Computed values

r2SCAN + spin-orbit coupling gives p-type transport in SrAg4Sb2 (space group R-3m) (remark: The undoped crystal's own electrons and holes change the coefficient by 10 μV/K or more up to 10²¹ per cm³ at 300 K, up to 10²¹ at 600 K and up to 10²¹ at 900 K, and the second set's often at heavier doping and lower temperature too. Those values, of which some even have their sign reversed, hang on the overlap, and on giving electrons and holes the same relaxation time. r2SCAN can close a real gap. HSE06 gives these bands no gap) a max. power factor/τ (T = 600 K) of 0.091 ×10¹⁰ W/(m K² s) and a max. power factor/τ (T = 900 K) of 0.24 ×10¹⁰ W/(m K² s).

DFT-r2SCAN gives Sc4Co2RuGa (space group R-3m) a Weiss temperature of -33 K.

DFT-r2SCAN predicts that Na3Gd(CO3)3 (space group Ama2) (at 300 K) has a four-phonon share of heat-carrying phonon scattering in per cent of 11 and a percent of lattice heat conduction due to interband phonon tunneling of 35.

HSE06 + spin-orbit coupling predicts that p-type transport in stannite-type CuZn2InSe4 has a max. power factor/τ (T = 300 K) of 9.2 ×10¹⁰ W/(m K² s), a max. power factor/τ (T = 600 K) of 33 ×10¹⁰ W/(m K² s) and a max. power factor/τ (T = 900 K) of 59 ×10¹⁰ W/(m K² s).

DFT-r2SCAN predicts that Sr2Rh3IrGa4 (space group P-4m2) has an Ir NQCC (absolute value) of 502 MHz and a highest NQR transition frequency for Ir of 251 MHz.

r2SCAN with HSE06 band edges predicts that K on Cd's site in K2CdO2 (space group Pbcn) (in the growth that favours it most) (remark: further charges may be stable) has a midgap formation energy of 0.82 eV.

r2SCAN+rVV10 predicts that Cs2OsCl4F2 (space group I4/mmm) has an Os NQCC (absolute value) of 554 MHz and a highest NQR transition frequency for Os of 277 MHz.

r2SCAN+rVV10 gives RbTlAu2Se2 (space group Amm2) a ηQ(Tl) of 0.69.